{"compound": "(11-20) V₃S₄ surface", "space_group": "P6₃/m, hexagonal", "system": "outermost layer half a layer of S, subsurface V", "method": "r2SCAN meta-GGA", "μ_loc (topmost V atoms) [μB]": 1.65}
{"compound": "(100) Rb₂CrF₅ surface", "space_group": "Pnma, orthorhombic", "system": "outermost layer Rb (out of RbCr), subsurface 2 F, F, Cr (out of RbCr), Rb₂F₄ and RbCr", "method": "r2SCAN+U", "μ_loc (topmost Cr atoms) [μB]": 2.34}